Within PET-MAD-S 1.6 (machine-learned potential), LiZn2InO4 (space group I-42m) is found to have a bulk modulus of 106 GPa.
In4Ga2P3As3 (space group Pmm2) was studied in DFT-PBEsol, where its bulk modulus equals 65 GPa.